{"formula": "amorphous WO₃ with an OH density of 4.1 nm⁻², as a model of native W oxide", "case": "reaction SiMe2(NMe2)2 → SiMe2(NMe2)* + NMe2* (SiMe2(NMe2)2 = bis(dimethylamino)dimethylsilane), 1.46 nm² supercell, gas pressure 10 Pa", "xc": "transition-state theory on HSE06-D3(BJ)//r2SCAN+rVV10", "remark": "r2SCAN+rVV10 missed its lab check on sticking probabilities; one patch of a glass that a learned potential made; with estimated vibrations", "decadic logarithm of the rate coefficient in s⁻¹ for reaction out of the adsorbed state at 250 °C": 7.4}
{"formula": "cobalt monosilicide (CoSi)", "sg": "P2₁3", "case": "diffusion of interstitial C", "xc": "r2SCAN+rVV10 + harmonic transition-state theory on rescaled r2SCAN geometries and vibrations", "remark": "not checked against measurements; most of the impurity would be trapped at vacancies, so a measured diffusivity would be lower", "log10 of the diffusion coefficient in m²/s at 100 °C": -14.9, "log10 of the diffusion coefficient in m²/s at 400 °C": -11.2, "log10 of the diffusion coefficient in m²/s at 800 °C": -9.5, "activation energy for diffusion from the Arrhenius slope at 400 °C [eV]": 0.61, "log₁₀[D₀/(m² s⁻¹)] at 400 °C": -6.6}
{"formula": "gas-phase dissociative electron attachment e⁻ + GaMe2(OMe) → GaMe(OMe) + CH3⁻", "xc": "PBE0-D3(BJ)//ωB97X-D3(BJ)", "remark": "not checked against measurements", "thermodynamic energy threshold E_thr at 0 K [eV]": 3.15}
{"formula": "gas-phase dissociative electron attachment e⁻ + Pt(acac)2 → Pt(acac)⁻ + acac", "case": "acac: acetylacetonato", "xc": "ωB97M-V//ωB97X-D3(BJ)", "remark": "not checked against measurements", "thermodynamic energy threshold E_thr at 0 K [eV]": 3.65}
{"formula": "Pd adatom on freestanding h-BN (monolayer) with a Stone-Wales bond-rotation defect", "case": "where the adatom comes to rest after approaching the upper face", "xc": "r2SCAN+rVV10", "remark": "this method missed its lab check; the atom heals the defect", "h above the central plane of the sheet [Å]": 1.85}
{"formula": "loss of PH₃ from gas-phase Mo(CO)₃(PH₃)⁺ to form Mo(CO)₃⁺", "xc": "ωB97M-V//ωB97X-D3(BJ)", "remark": "not checked against measurements; far from the other functionals", "D(0 K) [eV]": 1.71}
{"formula": "gallium(III) nitride (GaN)", "sg": "P6₃mc", "case": "N-site H at an a+c mixed threading dislocation (TMD), b = 1/3⟨11-23⟩, line direction [0001], slip plane (11̄00), lowest-energy core found, one defect every 10.4 Å along the line", "xc": "DFT (r2SCAN)", "remark": "this method missed its lab check in Si; may not be converged with the cell's size", "segregation energy to the dislocation for charge state +2, sign chosen so that positive means attraction [eV]": 3.03, "segregation energy to the dislocation for charge state +1, sign chosen so that positive means attraction [eV]": 3.47, "segregation energy to the dislocation for charge state 0, sign chosen so that positive means attraction [eV]": 3.77}
{"formula": "osmium (Os)", "sg": "P6₃/mmc", "case": "unsupported (0001) film with a thickness of 3.02 nm, made, thickness of 14 atomic planes", "xc": "RPBE on rescaled r2SCAN geometries", "remark": "this method missed its lab check on elements' work functions", "work function [eV]": 5.15}
{"formula": "4H-silicon carbide", "case": "P-H pair (P(Si)–Hᵢ), at the h site of Si, total magnetic moment 0 μ_B for q = +2 and 1 μ_B for q = +1, metastable configuration for q = +2", "xc": "hybrid DFT (HSE06)", "remark": "one charge is never the lowest (negative U); the pair isn't bound at some charges", "mass-weighted atomic displacement between the relaxed +2 and +1 charge states [amu^½ Å]": 4.11, "largest atomic displacement between the +2 and +1 charge states [Å]": 1.38}
{"formula": "isolated neutral B–Zn atom pair", "case": "lowest state found, a positive value means Zn is the positive end of the dipole", "xc": "scalar-relativistic r2SCAN", "dipole at 0.35 Å internuclear separation [D]": -1.43, "dipole at 0.4 Å internuclear separation [D]": -1.79, "dipole at 0.45 Å internuclear separation [D]": -1.95, "dipole at 0.5 Å internuclear separation [D]": -1.24, "dipole at 0.6 Å internuclear separation [D]": 0.22, "dipole at 0.7 Å internuclear separation [D]": 0.36}
{"formula": "one Cr atom on free-standing graphene with a single C vacancy, at 6% biaxial tension", "xc": "rev-vdW-DF2 on r2SCAN+rVV10 geometries", "remark": "the same calculation in r2SCAN+rVV10 missed its lab check", "E_sheet + E_free atom − E_sheet+atom at the most stable site [eV]": 7.58, "transition-state energy for penetration relative to the free atom [eV]": -6.49, "energy relative to an adatom on the pristine sheet at its deepest site [eV]": -6.75, "energy of the penetration transition state referenced to the adatom on the pristine sheet [eV]": -5.66}
{"formula": "gas-phase reaction Hf(OiPr)4 + H2O → Hf(OH)(OiPr)3 + iPrOH", "xc": "ωB97M-V//PBE0-D3(BJ)", "remark": "not checked against measurements; the saddle lies below the separated products; the reactants first form a complex; the barrier from the reactants' complex may be much higher", "one-step activation enthalpy at 298 K relative to the separated reactants [kJ mol⁻¹]": -17.1, "G_TS − ΣG(separated reactants) at 298 K and 1 bar, one step [kJ mol⁻¹]": 41, "G_TS − ΣG(separated reactants) at 500 K and 1 bar, one step [kJ mol⁻¹]": 80, "G_TS − ΣG(separated reactants) at 700 K and 1 bar, one step [kJ mol⁻¹]": 118}
{"formula": "ruthenium metal (Ru)", "sg": "P6₃/mmc", "case": "free-standing [0001] nanowire (d = 0.8 nm), 16 atoms per period", "xc": "DFT (r2SCAN)", "remark": "magnetic here, unlike the bulk, perhaps spuriously", "electronic density of states at the Fermi energy, N(E_F) [states/(eV atom)]": 0.606}
{"formula": "clean AlN(10-10)", "case": "reaction Mg(C5H5)2(g) → MgC5H5* + C5H5* (dissociative adsorption; MgC5H5 goes to the N atom and C5H5 to the Al atom) at two bonded surface atoms (bare Al and bare N), 1.23 nm² cell", "xc": "r2SCAN+rVV10", "remark": "not checked against measurements; crowded by its periodic images", "adsorption energy before reaction, E(adsorbed) − E(separated) [eV]": -3.51}
{"formula": "Cu(100) with 1.0×10¹⁴ Cl/cm² on its terrace", "case": "etch step *CuCl + *Cl → CuCl2(g) (the Cu is an adatom, and takes Cl from the terrace), 1.01 nm² supercell", "xc": "r2SCAN+rVV10", "zero-point vibrational energy correction to the activation barrier [eV]": -0.01}
{"formula": "amorphous InGaZnO₄ cooled from the melt at 270 K/ps", "case": "In atom (bonded to 6 O at 2.10 to 2.30 Å), defect-free quenched configuration #3", "xc": "r2SCAN with semicore states", "remark": "such values missed their lab check, which had only other elements; a learned potential made the glass", "¹¹⁵In nuclear quadrupole coupling constant (C_Q) [MHz]": -114}
{"formula": "an isolated pair of neutral Ne and Te atoms", "case": "lowest electronic state found, relative to the separate atoms", "xc": "scalar-relativistic LDA", "remark": "not checked against measurements", "potential energy of interaction with the atoms 3 Å apart [eV]": -0.018, "potential energy of interaction with the atoms 3.25 Å apart [eV]": -0.032}
{"formula": "the aqueous oxidation of the Si-H bond of Si(GeH3)(SiH3)(OH)-H (a cluster model of SiGe) by H2O2", "case": "3 further explicit waters, etchant at 1 mol/L, multistep oxidation", "xc": "ωB97M-V/SMD//B3LYP-D4", "remark": "this method missed its lab check; in ωB97M-V/SMD it lies below a neighboring minimum, so is no barrier from that side", "free energy of TS1 (Si–O formation with H transfer) relative to the isolated reactants at 25 °C [kJ mol⁻¹]": 71.0}
{"formula": "gas-phase dissociation SbH2(OEt) → SbH2 + OEt", "xc": "ωB97M-V//ωB97X-D3(BJ)", "remark": "not checked against measurements; a structure keeps a stray imaginary mode", "BDE(0 K) [eV]": 2.65}
{"formula": "OH-terminated amorphous HfO₂ (6.7 OH nm⁻²)", "case": "reaction C3H9Si* + H2O → C3H10OSi + H* at a full inhibitor layer of chlorotrimethylsilane (bound by SiMe3Cl + H* → SiC3H9* + HCl; 2.5 per nm²), 1.19 nm² supercell, gas pressure 10 Pa", "xc": "transition-state theory on optB88-vdW//r2SCAN+rVV10", "remark": "r2SCAN+rVV10 missed its lab check on layers' densities and losses; one patch of a glass that a learned potential made; with estimated vibrations", "decadic logarithm of the rate coefficient in s⁻¹ for reaction out of the adsorbed state at 250 °C": -7.5}
{"formula": "Zn and Ta co-doped wurtzite AlN (25% and 12.5% of cation sites, respectively)", "case": "stress-free, one Al₃₀Zn₁₂Ta₆N₄₈ SQS, homogeneous ferroelectric reversal along the path through the layered-hexagonal nonpolar reference", "xc": "DFT (r2SCAN)", "remark": "the same calculation in r2SCAN+rVV10 missed its lab check; real films switch at far lower fields", "forward intrinsic coercive field (maximum-slope estimate from the switching path) [MV/cm]": 21.1, "intrinsic coercive field from the maximum slope of the switching path, backward [MV/cm]": 20.9}
{"formula": "gas-phase reaction Mo(PhEt)(CO)3 → Mo(CO)3 + PhEt", "case": "PhEt: ethylbenzene", "xc": "ωB97M(2)//PBE0-D3(BJ)", "remark": "not checked against measurements", "reaction enthalpy for bond cleavage at 298 K [kJ mol⁻¹]": 303.7}
{"formula": "gaseous Lu(OH)2", "case": "name: dihydroxolutetium", "xc": "binary-encounter-Bethe (BEB) theory on Hartree-Fock orbitals with an ωB97M-V threshold", "remark": "not checked against measurements; Hartree-Fock's electronic state may differ from DFT's", "σ_ion (total, electron impact, 8 eV) [Å²]": 0.606, "σ_ion (total, electron impact, 10 eV) [Å²]": 1.15, "σ_ion (total, electron impact, 12 eV) [Å²]": 1.56, "σ_ion (total, electron impact, 15 eV) [Å²]": 2.39, "σ_ion (total, electron impact, 20 eV) [Å²]": 3.84, "σ_ion (total, electron impact, 30 eV) [Å²]": 5.78}
{"formula": "coherently strained Ag on Nb(110)", "xc": "RPBE", "remark": "the same calculation in r2SCAN+rVV10 missed its lab check on wetting", "ΔE per atom for adding monolayer 1 from unstrained bulk metal (< 0 for wetting) [eV]": -0.42, "ΔE_f (ML 2) per atom vs. unstrained bulk metal [eV]": -0.07, "ΔE_f (ML 3) per atom vs. unstrained bulk metal [eV]": 0.04, "change in surface free energy from the first ML at 0 K, with the metal chemical potential set to the bulk metal [J/m²]": -0.85, "average energy per atom to desorb the whole first monolayer as free atoms [eV]": 2.43, "ΔE_bury per atom (first ML beneath one substrate layer) [eV]": 1.20}
{"formula": "ionizing collision of an electron with a free MnBr molecule yielding Mn + Br⁺ + 2e", "xc": "PBE0-D3(BJ)//ωB97X-D3(BJ)", "remark": "not checked against measurements; includes a large, rough spin-orbit shift", "thermodynamic energy threshold E_thr at 0 K [eV]": 14.94}
{"formula": "[Sb(SO₄)(OH)(H₂O)₃] dissolved in water", "case": "square pyramidal, singlet, ligand bound by 1 sulfuryl O; ligand, in any protonation state: sulfate", "xc": "B3LYP-D4/C-PCM with 12 explicit outer waters", "mean bond length from Sb to the ligand's sulfuryl O [Å]": 2.199, "mean antimony–oxygen distance for coordinated OH⁻ [Å]": 2.008, "average Sb–O distance to the coordinated water molecules [Å]": 2.388, "total number of HBs donated to the outer solvating waters": 4, "number of hydrogen bonds donated to the solute by outer-shell water molecules": 6}
{"formula": "gaseous NbO2Cl", "case": "name: chlorodioxoniobium", "xc": "ωB97X-D3(BJ)", "net Hirshfeld charge on the Nb atom [e]": 1.05, "Hirshfeld partial charge on each oxygen atom [e]": -0.40, "net Hirshfeld charge on the Cl atom [e]": -0.25}
{"formula": "amorphous In-Ga-Zn oxide (In:Ga:Zn = 1:3:2)", "case": "nearest metal to an H on metal at an O vacancy holding two H (charge +2)", "xc": "LAK on r2SCAN geometries", "remark": "such values missed their lab check; a learned potential made the glass; some sites include a lasting rearrangement of the glass", "magnitude of the ⁷¹Ga quadrupole coupling constant C_Q, averaged over 6 sites where the metal is Ga [MHz]": 13.2, "minimum absolute ⁷¹Ga quadrupolar coupling constant C_Q among 6 sites where that atom is Ga [MHz]": 7.3, "largest magnitude of the ⁷¹Ga quadrupole coupling constant C_Q over 6 sites where the metal is Ga [MHz]": 19.4, "std. dev. (1σ) of abs(C_Q) for ⁷¹Ga over 6 sites where the atom is Ga [MHz]": 4.3}
{"formula": "TiO₂ in the anatase structure", "case": "film with 0% biaxial strain in the (100) plane, I41/amd symmetry, ideal anatase crystal frame, single-domain state at constant strain and 0 K", "xc": "DFT (PBEsol)", "remark": "the same calculation in r2SCAN+rVV10 missed its lab check", "out-of-plane ε_r between E = −1 and +1 MV/cm": 62.8, "induced OOP polarization at a bias field of 1 MV/cm [μC/cm2]": 5.47, "stored energy density at an out-of-plane field of 1 MV/cm [J/cm³]": 2.75}
{"formula": "bilayer of MoSSe (S-Mo-Se from the bottom) with its upper layer shifted 5/6 of the cell's long diagonal from AbA AcA stacking", "case": "sites lettered from the bottom, anions in capitals, AbA BaB is at 1/3", "xc": "r2SCAN+rVV10", "remark": "not checked against measurements", "energy relative to AbA BaB stacking [meV per unit cell]": 48.20, "interlayer spacing d (between the facing atomic planes) [Å]": 3.534, "potential step ΔV (upper minus lower vacuum) [mV]": 1408.4}
{"formula": "reaction Sc(CH3NC(CH3)NCH2)(Me-amd)* → Sc(Me-amd)* + CH3NC(CH3)NCH2* on Al/Sc-terminated Al3Sc(111)", "case": "Me-amd: N,N'-dimethylacetamidinate", "xc": "harmonic transition-state theory on rev-vdW-DF2", "remark": "this method missed its lab check on barriers", "base-10 logarithm of the forward reaction rate constant in s⁻¹ at 200 °C": 1.3, "base-10 logarithm of the forward reaction rate constant in s⁻¹ at 300 °C": 2.9, "base-10 logarithm of the forward reaction rate constant in s⁻¹ at 400 °C": 4.1, "common logarithm of the rate constant of the back reaction in s⁻¹ per site, at 300 °C and unit coverages": 7.1}
{"formula": "2×1-reconstructed Si(001), otherwise H-terminated", "case": "reaction GeCl4(g) → GeCl3* + Cl* (dissociative adsorption; GeCl3 goes to the Ge atom and Cl to the Si atom) at the two atoms of one dimer (bare Si and bare Ge), 2.36 nm² supercell", "xc": "r2SCAN+rVV10", "remark": "not checked against measurements", "adsorption energy before reaction, E(adsorbed) − E(separated) [eV]": -0.42, "energy change on going from the separated reactants to the product [eV]": -3.07}